| Crystal | Symmetry | System | Functional | Remark | Result |
|---|---|---|---|---|---|
| hexagonal La2O3 | P-3m1 | K on La's site | r²SCAN | this charge state isn't settled | Bader charge of the K atom (defect charge +1) 0.80 e |
| nitrogen on the silicon site near the Si₂N₂O/silicon(001) interface | - | depth in Si = 3.9 Å, relative to interface 1 | r²SCAN | one site in one model; the same calculation in HSE06 missed its lab check | transition level above valence band of Si (0/-1) 0.53 eV |
| reaction AlH3(N(CH3)3)* → AlH2(N(CH3)3)* + H* on Mo(110) precovered with 2.9 (CH3)3CN per nm² | - | slab cell with a surface area of 1.75 nm² | harmonic transition-state theory on RPBE//rev-vdW-DF2 | may be too fast, as any rise to the separated fragments isn't counted | log10 of the reaction probability per collision from the gas (300 °C, if the layer doesn't block it) -1.1 |
| the reaction SiHOC(CH3)(CHC(CH3)(O))* → acac* + SiH* on Rh(100) | - | acac: acetylacetonate | RPBE//rev-vdW-DF2 | the barrier may be too low, as DFT didn't follow the whole path | activation barrier from the adsorbed reactant 0.21 eV |
| Hf on Mo's site beside an adatom of H in free-standing monolayer 2H-MoSe2 | - | - | rev-vdW-DF2 | the same atoms are lower as another defect; not checked against measurements | binding energy (positive if they attract) (between neutral defects) 1.37 eV |
| reaction AlCpCl* → Al(Cp)* + Cl* on Al/Cu-terminated θ-CuAl2(101) | - | - | harmonic transition-state theory on optB88-vdW//rev-vdW-DF2 | the same calculation in rev-vdW-DF2 missed its lab check on barriers | log10 of the forward rate constant in s⁻¹ (200 °C) 11.5; log10 of the forward rate constant in s⁻¹ (300 °C) 11.6; log10 of the forward rate constant in s⁻¹ (400 °C) 11.7; log10 of the backward rate constant in s⁻¹ (300 °C, per site at unit coverages) 11.9 |
| interface-adjacent H interstitial at the coherent In₀.₅Ga₀.₅As/InP(001) heterointerface | - | 3.4 Å into the InP from interface 1, bonded to 1 P at charge +1, bonded to 1 In at charge -1, Fermi level at the VBM of In0.5Ga0.5As, against H2 molecules | HSE06 | one site in one model; not checked against measurements | formation energy (charge 0) 1.72 eV |
| hydroxylated monoclinic HfO2(-111), with 2.3 terminal OH and 2.3 bridging OH per nm² | - | band of the torsion of OH bonded to Hf (mixed with the Hf-O stretch of OH bonded to Hf; 3 modes per cell), 1.3 nm² cell | rev-vdW-DF2 | not checked against measurements | infrared intensity (per cell, field normal to the surface) 100 km/mol |
| vitreous SnO₂ | - | one He atom, static structure, most stable location in one simulation box, center-to-nearest-atom distance in undisturbed glass: 1.52 Å, shortest contact: He···O 2.33 Å | r2SCAN+rVV10 | a learned potential made the glass; bonds of the glass change | Bader charge of He -0.03 e; largest displacement of an atom of the glass 0.86 Å; strain energy of the glass 0.09 eV; strain energy that stays once the gas is removed 0.04 eV |
| H₂ on an initially clean (110) surface of GaAs | - | non-dissociative adsorption, θ = 0.74 nm⁻² | RPBE-D3//r2SCAN+rVV10 | the same calculation in r2SCAN+rVV10 missed its lab check | adsorption energy (negative if bound) -0.07 eV |
| (101) surface of α-cristobalite SiO₂ with 4.9 Q³ silanols per nm² | - | reaction O-SiH(NMe2)2* + OH → O-SiH(NMe2)(NMeCH2)* + H2O (hydrogen abstraction by a radical; following O-H* + SiH(NMe2)3 → O-SiH(NMe2)2* + HNMe2; the grafted Si is bonded to one O of the surface), A_cell = 1.63 nm² | r2SCAN+rVV10 | not checked against measurements; no saddle was found; the barrier from the intact adsorbed state is unknown | activation barrier (from the start of the path) 0.00 eV; overall barrier (largest rise from any state to a later one, desorption included) 0.78 eV |
| cubic CTi | Fm-3m, #225 | V_Ti–F complex, V_Ti-trapped F, 5 Ti/2 C coordination, host C relaxed away from lattice sites, V_Ti formation counted, F delivered by HF with H₂ evolved, pure Ti reference | r2SCAN+rVV10 on rescaled r2SCAN geometries | not checked against measurements | solution energy (without zero-point energy) 4.58 eV; solution energy (with zero-point energy from r2SCAN) 4.53 eV |